Simulation summary

Formula	Symmetry	System	Functional	Result
InGa2Al3P6	P-4m2, no. 115	-	r2SCAN meta-GGA	softest optical mode frequency at q = 0 (negative if unstable) 64.93 cm^-1; orientation-averaged phonon thermal conductivity at 300 K 32.77 W m⁻¹ K⁻¹; phonon thermal conductivity perpendicular to the c-axis at 300 K 38.98 W m⁻¹ K⁻¹; lattice thermal conductivity κL along c at 300 K 20.35 W m⁻¹ K⁻¹; average lattice thermal conductivity of the isotopically pure crystal at 300 K 33.30 W m⁻¹ K⁻¹
ZrNi2Si2	I4/mmm, no. 139	(001)-plane biaxial strain: +2.4%	r2SCAN meta-GGA	softest optical mode frequency at q = 0 (negative if unstable) 153.8 cm^-1
CaGe2O5	P-1, no. 2	(100)-plane biaxial strain: +2%	DFT (PBEsol)	softest optical mode frequency at q = 0 (negative if unstable) 95.06 cm^-1
CaAgCuSi2	I-4m2	-	r2SCAN meta-GGA	softest optical mode frequency at q = 0 (negative if unstable) 105.0 cm^-1
Ca3Cd2Cu2As4	P-3m1, no. 164	(11-20)-plane biaxial strain: -0.75%	DFT (PBEsol)	softest optical mode frequency at q = 0 (negative if unstable) 49.49 cm^-1
InTeS	Cmcm	at 4.5 GPa	r2SCAN meta-GGA	softest optical mode frequency at q = 0 (negative if unstable) -27.68 cm^-1
SrPtO3	Imma, no. 74	(100)-plane biaxial strain: +2%	DFT (PBEsol)	softest optical mode frequency at q = 0 (negative if unstable) 87.62 cm^-1
Cd2Ni3Si	R-3m, no. 166	-	HISS	softest optical mode frequency at q = 0 (negative if unstable) 114.7 cm^-1
CdZn3Se3Te	P3m1	+1.5% uniaxial strain along [11-20], other dimensions held	SevenNet-0 (machine-learned potential)	softest optical mode frequency at q = 0 (negative if unstable) 28.48 cm^-1
Li2InAlSeS3	P1	+1.6% biaxial strain in the (001) plane	HSE06 hybrid DFT	softest optical mode frequency at q = 0 (negative if unstable) 92.10 cm^-1
HfSn3S3Se5	P3m1, no. 156	uniaxially strained by +1.5% along [11-20], zero transverse strain	SevenNet-0+D3(BJ) (machine-learned potential)	softest optical mode frequency at q = 0 (negative if unstable) 12.20 cm^-1
Tl3SO4F	P-43m, no. 215	with the lattice vectors of Cs3SO4F	HSE06 hybrid DFT	softest optical mode frequency at q = 0 (negative if unstable) -99.99 cm^-1